1. β-SrCN2 in R-3m: PBEsol (remark: doubtful) Tr(κL)/3 at 300 K 9.406 W/(m K), 300 K lattice thermal conductivity (LTC) transverse to the c axis 9.090 W/(m K), phonon thermal conductivity along the c-axis at 300 K 10.04 W/(m K), average lattice thermal conductivity of the isotopically pure crystal at 300 K 9.440 W/(m K)
2. Zn2SSe in P3m1, #156, (0001)-plane biaxial strain: -0.5%: r2SCAN Tr(κL)/3 at 300 K 17.82 W/(m K), 300 K lattice thermal conductivity (LTC) transverse to the c axis 18.22 W/(m K), phonon thermal conductivity along the c-axis at 300 K 17.01 W/(m K), average lattice thermal conductivity of the isotopically pure crystal at 300 K 18.75 W/(m K)